| Compound | Space group | Case | experiment | Functional | Remark | Result |
|---|---|---|---|---|---|---|
| tetragonal Ba<sub>2</sub>InO<sub>3</sub>F | P4/nmm | magnesium substituting for indium, in the growth limit that most favours this defect | - | r²SCAN with HSE06 band edges | further charges may be stable | formation energy in the 0 charge state with the Fermi level at the valence band maximum 0.82 eV |
| rhombohedral Na<sub>4</sub>HgP<sub>2</sub> | R-3m | phosphorus-site vacancy | - | HSE06 hybrid DFT | - | (+/0) defect level above the top of the valence band 1.27 eV; (+/0) defect level below the bottom of the conduction band 0.31 eV |
| tetragonal Ba<sub>8</sub>Bi<sub>4</sub>OF<sub>2</sub> | I4/mmm | - | - | r²SCAN + spin-orbit coupling | The undoped crystal's own electrons and holes change the coefficient by 10 μV/K or more up to 10¹⁹ per cm³ at 300 K, up to 10¹⁹ at 600 K and up to 10²⁰ at 900 K, and the second set's often at heavier doping and lower temperature too. Those values hang on the gap, and on giving electrons and holes the same relaxation time. r2SCAN usually makes a gap too narrow. HSE06 gives these bands a gap of 0.38 eV | intrinsic c-axis conductivity per unit relaxation time (σ<sub>c</sub>/τ) at T = 300 K 0.038 ×10¹⁸ per Ω m s; intrinsic c-axis conductivity per unit relaxation time (σ<sub>c</sub>/τ) at T = 600 K 0.055 ×10¹⁸ per Ω m s; intrinsic c-axis conductivity per unit relaxation time (σ<sub>c</sub>/τ) at T = 900 K 0.061 ×10¹⁸ per Ω m s |
| HfSiSe | P4/nmm | - | - | HSE06 + spin-orbit coupling | - | a-axis Seebeck coefficient α<sub>a</sub> (undoped, T = 900 K) 0 μV/K; Seebeck coefficient along c at zero doping and T = 600 K -42 μV/K; Seebeck coefficient along c at zero doping and T = 900 K -44 μV/K |
| tetragonal Ac<sub>2</sub>Mn<sub>2</sub>O<sub>3</sub>Se<sub>2</sub> | I4/mmm | - | - | r²SCAN + spin-orbit coupling | - | Mn orbital moment for magnetization along the c axis 0.005 Bohr magnetons; Mn orbital magnetic moment (spin quantization axis along a) 0.008 Bohr magnetons |
| Fe2GeO4 | Fd-3m | on the r2SCAN+U structure | optical gap = 2.3 eV (spinel, single crystal, approximate, optical absorption edge) | LC-ωPBE | - | theoretical smallest direct gap 7.98 eV |
| GeBi<sub>2</sub>Te<sub>4</sub>/Cu<sub>2</sub>WS<sub>4</sub> heterobilayer | - | - | - | HSE06 with a spin-orbit shift | - | theoretical bandgap of Cu<sub>2</sub>WS<sub>4</sub> 2.485 eV; theoretical bandgap of GeBi<sub>2</sub>Te<sub>4</sub> 0.532 eV |
| hexagonal MoTe<sub>2</sub> | P-6m2 | - | - | HSE06 + spin-orbit coupling | - | intrinsic c-axis conductivity per unit relaxation time (σ<sub>c</sub>/τ) at T = 600 K 4.9e-05 ×10¹⁸ per Ω m s; intrinsic c-axis conductivity per unit relaxation time (σ<sub>c</sub>/τ) at T = 900 K 0.0037 ×10¹⁸ per Ω m s |
| quadruple perovskite DyCu3Fe4O12 | Im-3, cubic | T = 300 K | - | r²SCAN+U | - | wavenumber below which modes carry 50% of the heat in a polycrystal with 100 nm grains 121 cm^-1; wavenumber below which modes carry 90% of the heat in a polycrystal with 100 nm grains 466 cm^-1 |
| orthorhombic La<sub>4</sub>PtAg<sub>3</sub> | Pmm2 | - | - | r2SCAN meta-GGA | - | V<sub>zz</sub> at the Pt nucleus -17.3 ×10²¹ V/m²; Pt-site field-gradient asymmetry parameter 0.08 |
| Bi<sub>4</sub>Si<sub>3</sub>O<sub>12</sub>(110) covered by tetragonal GeO<sub>2</sub>(100) | - | - | - | r²SCAN+rVV10 with HSE06 band edges | this method missed its lab check | CBO (GeO<sub>2</sub> relative to Bi<sub>4</sub>Si<sub>3</sub>O<sub>12</sub>) -1.99 eV |
| orthorhombic RhAu<sub>2</sub>Zn<sub>2</sub> | Cmmm | recoil-free γ-ray resonance absorption by gold-197 | - | r2SCAN meta-GGA | - | nuclear quadrupole splitting of Au 1.82 mm/s; V<sub>zz</sub> at the Au nucleus 15.0 ×10²¹ V/m²; Au-site field-gradient asymmetry parameter 0.94 |